Computed values

InAlF4 [P4/mbm] was studied in HSE06, where its computed smallest direct band-gap energy E_g,dir equals 4.00 eV.
Within r²SCAN+U, KFeSb2O5 [#5] is found to have a computed smallest direct band-gap energy E_g,dir of 3.21 eV.